First-principles data

Within DFT-HSE06, Mo4W2Nb3 (P-3m1, No. 164) (remark: doubtful: it includes the strain energy of another functional's geometry) is found to have an energy of formation of -0.11 eV per atom.

Within PET-OMAD-S (machine-learned potential), Pb4Br4ICl3 (Cm, No. 8) (remark: doubtful: it includes the strain energy of another functional's geometry) is found to have an energy of formation of -1.03 eV per atom.